Calculated properties

With PBE+D3, we obtain for the (010) Sr2PbO4-type cadmium orthostannate surface (5.1 Å film) an E_vac − E_VBM of 5.62 eV.
Calculations on the (010) m-zirconium oxide surface (7.9 Å film) with revPBE yield an E_vac − E_VBM of 3.65 eV.
With PBE0@PBE, we obtain for a two-dimensional (2D) nanosheet of Pb4Te3Se (remark: doubtful) an E_vac − E_VBM of 5.01 eV.
With PBE0@PBE, we obtain for the (11-20) surface of GeSi3 in P3m1 (3.9 Å film, hydrogen-capped) an E_vac − E_VBM of 6.36 eV.